Crystal, Space group, Theory, Volume [Å³ per atom]
cubic O₄PbSr₃, Pm3̄m, MACE-MPA-0 (machine-learned potential), 17.8